## ZrCoBC, (100) film, about 10 Å thick (on the ordered crystal's own axes), with Mn for the outermost Co
DFT (PBEsol) results
work function Φ: 4.30 eV

## scandium indium sulfide Sc<sub>8</sub>InS<sub>4</sub> (I4/m), neutral vacant Sc site (site 1 of 2), 26-atom supercell, elemental reference states
DFT (PBEsol) results
E<sub>form</sub>: 2.01 eV